DFT results

formula & space group & functional & result \\
\hline
Ca$_{2}$PdCu$_{4}$Ga$_{3}$ & P-4m2 & DFT (r2SCAN) & absorption cross section per unit volume of a small sphere in water from 400 to 700 nm 29 μm²/μm³; absorption cross section per unit volume of a small sphere in water from 700 to 1350 nm 2.9 μm²/μm³ \\
La5NiPb3 & P63/mcm & DFT (r2SCAN) & principal component of the electric field gradient at the lead site 29.2 ×10²¹ V/m²; lead electric field gradient (EFG) asymmetry parameter 0.34 \\
Cs$_{2}$HfIBr$_{5}$ & I4mm & hybrid DFT (HSE06) & computed E$_{g}$ (direct) 3.73 eV; bandgap calculated with spin–orbit coupling (SOC) 3.41 eV; computed lowest direct energy gap with spin–orbit effects 3.41 eV \\
Y$_{6}$Sb$_{3}$TeSe$_{2}$ & C2/m & r2SCAN+rVV10 & CIELAB lightness 60; CIELAB a* (+ red, − green) -3; b* coordinate in CIELAB colour space -6; CIE 1976 a,b chroma 7 \\